| compound | symmetry | system | functional | remark | result |
|---|---|---|---|---|---|
| otherwise Cl-covered Si(001)-2×1 | - | reaction H* + H* → H2(g) (recombinative desorption) at the two atoms of one dimer (Si-H and Si-H), 2.36 nm² cell | r2SCAN+rVV10 | - | E_ZPE(TS) − E_ZPE(initial state) -0.10 eV; zero-point energy correction to the reaction energy to the separated products -0.16 eV |
| AlN(0001), with NH2 on three in four of the top Al atoms and NH3 on the rest | - | reaction NH2* + EtOH → OEt* + NH3 (EtOH = ethanol), 1.00 nm² cell | optB88-vdW//r2SCAN+rVV10 | r2SCAN+rVV10 missed its lab check on barriers; an unconfirmed saddle; the polar slab has an unscreened field | activation barrier from the adsorbed state 2.90 eV; E_TS relative to the separated reactants 2.39 eV |
| MoF₃* on Si-terminated Mo₅Si₃(110) | - | - | optB88-vdW//rev-vdW-DF2 | the same calculation in rev-vdW-DF2 missed its lab check on binding energies | adsorption free energy in the harmonic approximation at 200 °C and 10 Pa -1.87 eV; adsorption free energy in the harmonic approximation at 300 °C and 10 Pa -1.58 eV; adsorption free energy in the harmonic approximation at 400 °C and 10 Pa -1.29 eV |
| H₃O⁺-mediated Si–N hydrolysis in the SiN_x cluster model Si(NH₂)₂F-NH₂ in aqueous acid | - | associative attack at 1 molar etchant, with 3 more water molecules included explicitly | LC-ωPBE-D3(BJ)/SMD//B3LYP-D4 | this method missed its lab check; ωB97M-V's Si-N barriers are far below those from measured etch rates | activation free energy at 25 °C (largest rise from the reactants or any earlier minimum, on or off the pathway) 42.9 kJ/mol; base-10 logarithm of the per-bond Eyring rate in s⁻¹ at 25 °C and an etchant concentration of 1 mol L⁻¹ 5.3 |
| reaction CHCCH* → CHC* + CH* on Si-terminated PtSi(011) (axes b < a < c) | - | - | optB88-vdW//rev-vdW-DF2 | the same calculation in rev-vdW-DF2 missed its lab check | activation energy from the adsorbed reactant 3.00 eV |
| defect complex of Hf_Ga and H near the interface of amorphous HfO₂ on amorphous InGa₃Zn₂O₈ | - | in the amorphous InGa₃Zn₂O₈, 2.8 Å away from interface 1 | r²SCAN | one site in one model; includes a wider rearrangement of the stack; not checked against measurements | binding energy (positive if bound) relative to interstitial H 4.9 Å into the amorphous InGa₃Zn₂O₈, Fermi level at the VBM of amorphous InGa₃Zn₂O₈ 0.18 eV; binding energy (positive if bound) relative to interstitial H 4.9 Å into the amorphous InGa₃Zn₂O₈, Fermi level at mid-gap of amorphous InGa₃Zn₂O₈ 0.18 eV; H dissociation energy to interstitial H 4.9 Å into a-InGa₃Zn₂O₈, E_F at the CBM of a-InGa₃Zn₂O₈ 0.18 eV |
| reduced-density amorphous InGaZnO₄ (ρ = 4.75 g cm⁻³) | - | O atom (bonded to 2 Ga and 1 Zn; 3.00 Å from the defect) at an O vacancy holding two H (charge +2; as one H on metal and a hydroxyl; the missing O was bonded to 1 In, 1 Ga and 1 Zn; nearest metals Ga at 1.8 Å, In at 2.1 Å, Zn at 2.6 Å, Ga at 3.1 Å and Zn at 3.8 Å) | r²SCAN | not checked against measurements; a learned potential made the glass; without the cell's charged background, about 0.2 eV higher per unit of positive charge; with the core hole its sign may differ | initial-state contribution to the O 1s binding energy shift from the average over O atoms in the defect-free film 0.77 eV; initial-state oxygen 1s core-electron binding energy minus that of the same atom without the defect 0.30 eV |
| amorphous SiO₂ after drying, with 1.4 free OH/nm² and exposed, strained Si centers | - | C atom (in C8H24N4Ta; bonded to 3 H and N; one of 8 alike) of reacted Ta(NMe2)5 (split into C8H24N4Ta (on O) and C2H6N (on Si)), θ = 0.69 nm⁻² | HSE06 ΔSCF on r2SCAN+rVV10 geometries | its lab check passed, but had no case like this; one small patch, and a learned potential made the glass; the surface is metastable, as it has a lower form; other products may be lower | BE(C 1s) relative to E_vac of the surface prior to adsorption (single-line experimental calibration) 290.90 eV |
| WOCl₄ on the bare p(2×2)-reconstructed Ge(100) surface with buckled dimers | - | 0.78 intact molecules per nm² | r2SCAN+rVV10 | at best metastable, as a reacted form is lower in r2SCAN+rVV10 | Bader net charge on the adsorbed molecule or its fragments -0.85 e; adsorption-induced vacuum level shift 0.78 eV |
| rhombohedral BaTiO3 | R3m | F on O's site, in the growth that favours it most, with chemical potentials relative to the elements of -5.43 eV for F and -4.86 eV for O | r2SCAN with HSE06 band edges | not checked against measurements | ΔE_f(q = +1) with the Fermi energy at the VBM -3.49 eV; ΔE_f(q = 0) with the Fermi energy at the VBM 0.04 eV; E_form (E_F at midgap) -1.51 eV |
| hexagonal CdSe | - | arsenic substitutional on selenium, μ_i = μ_i(pure element) for every species | rev-vdW-DF2 with HSE06 band edges | not checked against measurements | E_form (E_F at midgap) 2.02 eV; most stable charge state with the Fermi level at midgap -1 e |
| reaction CoCp2* + H* → Co(Cp)* + CpH* on Al/Co-terminated CoAl(110) | - | - | r2SCAN+rVV10//rev-vdW-DF2 | the same calculation in rev-vdW-DF2 missed its lab check; the program warned about an electronic state; the energy of spin polarization is rev-vdW-DF2's; may be too high, as its change with spin is borrowed; the path may rise further; a lower path, on which other bonds change too, may exist; only an estimate, as no saddle converged; the slab's lower magnetic state isn't used | E_a relative to separately adsorbed reactants 1.75 eV |
| HfO₂ | Pca2₁, #29 | gold substitutional on hafnium, μ_i = μ_i(pure element) for every species | HSE06 | a hybrid suits this metal reservoir poorly; not checked against measurements | E_form (E_F at midgap) 11.60 eV; most stable charge state with the Fermi level at midgap -1 e; ΔE_f(q = +1) with the Fermi energy at the VBM 11.85 eV; ΔE_f(q = 0) with the Fermi energy at the VBM 13.12 eV; ΔE_f(q = -1) with the Fermi energy at the VBM 14.63 eV; ΔE_f(q = -2) with the Fermi energy at the VBM 17.69 eV |
| initially clean monoclinic ZrO₂(-111) with 5.3 × 10¹⁴ O atoms per cm² replaced, each by 2 Br atoms | - | surface area of 1.33 nm² per cell | r2SCAN+rVV10 | a rebuilt layer, which a real surface needn't reach; from a provisional projection | mean ICOHP for Br-Zr pairs where the added Br binds to 2 Zr -2.67 eV; mean BO(Br–Zr) by ICOBI, added Br bonded to 2 Zr 0.49 |
| polar orthorhombic (Pca21) Hf0.5Zr0.5O2 with Ge on 6.25% of the cation sites and Ti on 6.25% of the cation sites | - | stress-free, one quasi-random Hf14Zr14Ge2Ti2O64 cell, single domain, axis 1 the long one and 3 along the polarization as counted from fluorite | r²SCAN | not checked against measurements; uncertain, as one strain is very soft | d31 -46.3 pm/V; d32 0.3 pm/V; d15 -30.9 pm/V; d24 4.2 pm/V |
| diffusion of tantalum atoms along the Σ9 coincidence-site-lattice symmetric tilt boundary (221)[1-10] in fcc copper | - | - | PBEsol | the same calculation in r2SCAN missed its lab check | energy barrier for migration along [1-10] of the pair formed by Ta on a Cu site and a Cu vacancy 1.13 eV; energy barrier for migration along [11-4] of the pair formed by Ta on a Cu site and a Cu vacancy 1.33 eV |
| Al₂Ca | Fd-3m, #227 | - | RPBE + defect scattering theory | not checked against measurements; this defect holds the excess only below a site fraction of about 9e-08 at 400 °C | Δρ_0 per at.% excess Ca, Al-vacancy-compensated, dilute limit 45.9 μΩ cm |
| Sr-doped m-Hf₀.₇₅Zr₀.₂₅O₂ (P21/c), 6.25 cat% Sr, with 3.12% compensating O vacancies | - | zero stress, one Hf₂₃Zr₇Sr₂O₆₂ special quasirandom structure (SQS) | HSE06 | not checked against measurements | computed band gap (counting any defect levels) 5.36 eV |
| adsorbate-free Ir(111) | - | Cl atom (bonded to 3 Ir of the surface) of reacted BCl3 (split into BCl2 (on Ir) and Cl (on Ir)), θ = 0.98 nm⁻² | r2SCAN+rVV10 | other products may be lower | minimum adsorbate–substrate bond length d(Cl–Ir) 2.48 Å; maximum Cl–Ir bond distance to the substrate 2.50 Å; height h above the top non-H atom of the adsorbate-free slab 1.9 Å |
| B + K system (two neutral atoms in free space) | - | head-on impact, CM-frame energies, lowest electronic state obtained | scalar-relativistic LDA | not checked against measurements | minimum interatomic separation R_min in a collision at 1000 eV 0.2984 Å; minimum interatomic separation R_min in a collision at 3000 eV 0.1715 Å |
| bixbyite In2O3 | Ia-3 | Cl on O's site, charge +1 | PBEsol | - | nearest-neighbor Cl–In distance 2.40 Å; bond-stretching force constant k between Cl and its nearest In neighbor 7.5 eV/Å²; 2nd shortest Cl-In interatomic distance around Cl 2.49 Å; Cl–In stretching force constant for the 2nd nearest In atom 5.1 eV/Å²; d(Cl–In) for the 3rd nearest In atom 2.52 Å; k_stretch(Cl–In) for the 3rd nearest In 4.4 eV/Å² |
| Al on free-standing pristine 1L 1H-WSe₂ under +6% biaxial strain (tensile) | - | - | rev-vdW-DF2 on r2SCAN+rVV10 geometries | not checked against measurements; a trap on the path costs more to leave | penetration barrier through the sheet from the landing site 1.36 eV |
| bare W(110) | - | HfCl4 adsorbed on a full inhibitor layer of iodoethane (bound by EtI → C2H4* + I* + ½ H2; 2.7 per nm²), 1.48 nm² cell, gas at 10 Pa | transition-state theory on rev-vdW-DF2//r2SCAN+rVV10 | not checked against measurements; with estimated vibrations | log10(equilibrium coverage) of the molecularly adsorbed species at 250 °C, as a fraction of sites and with reactions neglected -9.1 |
| amorphous In-Ga-Zn oxide (In:Ga:Zn = 5:1:3) | - | In atom (bonded to 6 O; 3.55 Å from the defect) at interstitial H (charge -1; as a hydroxyl; nearest metals Zn at 2.6 Å, In at 2.6 Å, Zn at 3.0 Å, In at 3.0 Å and In at 3.2 Å) | r²SCAN | such values missed their lab check, which had only other elements; a learned potential made the glass; it may ionize in a larger cell; metals trap two of the electrons, and in HSE06 such forms are almost never as stable as charge +1; includes a lasting rearrangement of the glass | ¹¹⁵In nuclear quadrupole coupling constant (C_Q) -334 MHz; EFG tensor asymmetry 0.46 |
| amorphous SiBCN with 8 at.% H (Si₂₈B₂₄N₅₄C₈H₁₀ model) | - | reaction B-C + HF → B-F + H-C of one molecule with one B-C bond, one typical scissile bond (1.78 Å), attack at B bearing 3 N and 1 C, leaving-group C attached to 3 B and 1 Si at 81°, 94° and 122° to the scissile bond | r2SCAN on r2SCAN+rVV10 geometries | the same calculation in r2SCAN+rVV10 missed its lab check on reaction energies; the glass is a bond-switching model; this glass's gap and easiest reactions may be those of defects; the molecule splits at another bond first | ΔE_r with respect to the isolated gas molecule and the empty glass host (exothermic if < 0) 0.02 eV |
| hydroxylated (0001) surface of α-Al₂O₃ with a bridging OH density of 15.3 nm⁻² | - | surface Al atom (bonded to 5 O, and to N of the adsorbate; 1.2 Å below the adsorbate-free surface's top heavy atom) beside the adsorbed product of the step OH* + aniline → NHPh* + H2O, θ = 0.73 nm⁻² | r2SCAN+rVV10 | the product may have lower forms | shortest Al-O bond distance 1.89 Å; maximum Al–O bond length 1.93 Å; aluminum–nitrogen bond distance to the adsorbate 2.10 Å |
| amorphous ternary oxide containing indium and zinc in a mole ratio of 1 to 5 | - | Zn atom (bonded to 4 O at 1.92 to 2.13 Å) (the lower in coupling of 2 such), defect-free quenched configuration #2 | HSE06 on r2SCAN geometries | such values missed their lab check; a learned potential made the glass | zinc-67 quadrupolar coupling C_Q -19.4 MHz |
| gas-phase electron-impact dissociative ionization e + Co(CO)₃(NO) → Co(CO)₃⁺ + NO + 2e | - | - | r2SCAN-D4//ωB97X-D3(BJ) | not checked against measurements | E_th (thermochemical, 0 K) 10.43 eV |
| cubic Y2O3 | Ia-3 | interstitial O next to interstitial O, charge -2, atom: Y with 7 O at 2.16 to 2.48 Å, 2.2 Å from the defect | HSE06 ΔSCF on r2SCAN geometries | such values missed their lab check, which had only other elements | Y 3d XPS chemical shift vs. the equivalent site in the defect-free crystal -0.96 eV; Y 3d core-level shift with respect to the site-averaged pristine bulk value -0.99 eV |
| initially clean TiN(100) after adsorption of 16.8 Br atoms per nm² | - | removal of one surface atom as Ti(g), surface area of 0.71 nm² per cell | r2SCAN+rVV10 | not checked against measurements; a rebuilt layer, which a real surface needn't reach; an upper bound; the slab may be too thin | minimum removal energy over the sites sampled, any ligands coming from the surface 11.00 eV |
| Pd_Mo in free-standing monolayer 2H-MoSe₂ | - | - | r2SCAN+rVV10 | such values missed their lab check | transition level ε(0/+) measured from the VBM 0.24 eV; transition level ε(0/+) measured down from the CBM 1.33 eV; absolute (+1/0) transition level (vacuum level = 0) -5.34 eV; transition level ε(−/0) measured from the VBM 1.15 eV; transition level ε(−/0) measured down from the CBM 0.42 eV; absolute (0/-1) transition level (vacuum level = 0) -4.43 eV |
| bromellite (BeO) | - | hydrogen in an interstitial position, defect charge -1, point group C3v | r²SCAN | - | average H–Be bond length over 3 bonds to the defect H 1.429 Å; total magnetic moment (spin contribution) 0 μ_B |